First-principles data

* amorphous InGaZnO4 (cooled at 270 K/ps), Ga atom (bonded to 4 O; 3.81 Å from the defect) at interstitial H (charge -1; as a hydroxyl; nearest metals Ga at 2.5 Å, Zn at 2.6 Å, Zn at 2.7 Å, In at 2.7 Å and Zn at 2.8 Å): LAK on r2SCAN geometries (remark: such values missed their lab check; a learned potential made the glass; it may ionize in a larger cell; metals trap two of the electrons, and in HSE06 such forms are almost never as stable as charge +1; includes a lasting rearrangement of the glass) quadrupole coupling C_Q of ⁷¹Ga 22.1 MHz